1. B8O [P21/m]: DFT (r2SCAN) nearest neighbours (B–O) 1.45 Å, nearest neighbours (B–B) 1.68 Å
2. Sc5Cu2Ga5 [C2/m]: DFT (r2SCAN) mean Bader basin volume (Sc) 12.2 Å³, mean Bader basin volume (Cu) 17.8 Å³, mean Bader basin volume (Ga) 23.4 Å³
3. ZrTi2In5 [I4/mmm]: DFT (r2SCAN) (remark: metallic, and in good metals electrons carry most of the heat) bulk over shear modulus 1.63, longitudinal sound speed 4.66 km/s, transverse sound speed 2.71 km/s, mean sound speed 3.00 km/s, Debye temperature 326 K, minimum lattice thermal conductivity 0.75 W/(m K)
4. Ag4Mg5Sc [No. 123]: DFT (r2SCAN) states at the Fermi level per eV per atom of its element (Sc 3d) 1.78, states at the Fermi level per eV per atom of its element (Ag 4d) 0.027
5. CuMn2(PO4)3 [P-1]: r²SCAN+U energy above hull 50 meV/atom, density 3.66 g/cm³
6. CeCl6K2Tl [No. 14]: r²SCAN+U nearest neighbours (Ce–Cl) 2.76 Å, nearest neighbours (Tl–Cl) 3.11 Å, nearest neighbours (K–Cl) 3.15 Å
7. LaSb5Y4 [No. 71]: r²SCAN+rVV10 states at the Fermi level 0.11 per eV per atom
8. BaO5Tb2Zn [No. 62]: DFT (r2SCAN) elastic constant (C11) 247 GPa, elastic constant (C12) 75.5 GPa, elastic constant (C13) 99.4 GPa, elastic constant (C22) 299 GPa, elastic constant (C23) 73.5 GPa, elastic constant (C33) 218 GPa
9. Ag2Cl5Pd [No. 63]: r²SCAN+rVV10 states at the Fermi level per eV per atom of its element (Ag 4d) 0.041, states at the Fermi level per eV per atom of its element (Pd 4d) 0.23, states at the Fermi level per eV per atom of its element (Cl 3p) 0.071
10. bismuth magnesium titanate [No. 14]: r²SCAN shifted to the HSE06 gap refractive index at 589 nm (along b) 2.56, refractive index at 589 nm (nearly perpendicular to the ab plane) 2.58, refractive index at 589 nm (at 3° from a) 2.62
11. magnesium thiogallate [No. 166]: r²SCAN + spin-orbit coupling valence spin splitting 0.00 meV, valence spin splitting coefficient α 0.00 eV Å, conduction spin splitting 0.00 meV, conduction spin splitting coefficient α 0.00 eV Å
12. DyGa3Ru [No. 221]: DFT (r2SCAN) absorption of a small sphere in water (400 to 700 nm) 13 μm²/μm³, absorption of a small sphere in water (700 to 1350 nm) 4.5 μm²/μm³
13. SbP [C2/m]: r²SCAN+rVV10 elastic constant (C44) 6.4 GPa, elastic constant (C55) 17.4 GPa, elastic constant (C66) 11.0 GPa, elastic constant (C15) 2.3 GPa, elastic constant (C25) -2.2 GPa, elastic constant (C35) -10.7 GPa
14. AuLaPtSr [No. 38]: DFT (r2SCAN) nearest neighbours (Pt–Au) 3.00 Å, nearest neighbours (La–Pt) 3.09 Å, nearest neighbours (Sr–Au) 3.13 Å
15. CuPtZr [No. 107]: DFT (r2SCAN) wavelength (dip in reflectance) 440 nm, reflectance (dip in reflectance) 39 %
16. Ag10Al2La [No. 69]: DFT (r2SCAN) absorption of a small sphere in water (400 to 700 nm) 25 μm²/μm³, absorption of a small sphere in water (700 to 1350 nm) 3.0 μm²/μm³
17. Ba3La2Ti2Nb2O15 [P-3m1]: DFT (r2SCAN) distance to the next valence band 0.00 eV
18. Ga2Rh5Sb [No. 55]: DFT (r2SCAN) states at Fermi level with spin-orbit coupling 0.74 per eV per atom
19. CaSiSr [No. 129]: DFT (r2SCAN) bulk over shear modulus 1.66, longitudinal sound speed 4.76 km/s, transverse sound speed 2.75 km/s, mean sound speed 3.05 km/s, Debye temperature 289 K, minimum lattice thermal conductivity 0.57 W/(m K)
20. Cu8GaZn2 [No. 12]: DFT (r2SCAN) quadrupole coupling size (Ga) 3.04 MHz, highest NQR line (Ga) 1.59 MHz
21. Co2CrO24P6Ti3 [No. 146]: r²SCAN+U shifted to the HSE06 gap refractive index at 589 nm (across c) 1.83, refractive index at 589 nm (along c) 1.65
22. CoKMnS3 [No. 11]: DFT (r2SCAN) volume 22.4 Å³/atom
23. AgAlZn5 [No. 15]: DFT (r2SCAN) unscreened plasma energy of free electrons 6.16 eV, least unscreened plasma energy over polarisations 5.99 eV, lowest plasmon 11.88 eV, plasmonic quality −ε1/ε2 at 633 nm 0.49, sunlight absorbed by an opaque piece 25 %, daylight through a 10 nm film 9 %
24. C13H6O4S5 [Cm]: r²SCAN+rVV10 elastic constant (C46) 3.2 GPa